| Formula | System | Method | Distance from the Ir atom to its nearest neighbour, S (charge +1) [Å] | Displacement of the Ir atom from the lattice site (charge +1) [Å] | Distance from the Ir atom to its nearest neighbour, S (charge 0) [Å] | Displacement of the Ir atom from the lattice site (charge 0) [Å] | Distance from the Ir atom to its nearest neighbour, S (charge -1) [Å] | Displacement of the Ir atom from the lattice site (charge -1) [Å] |
|---|---|---|---|---|---|---|---|---|
| 2H-molybdenum disulfide | Ir<sub>Mo</sub> | DD-RSH-CAM | 2.32 | 0.28 | 2.33 | 0.27 | 2.28 | 0.57 |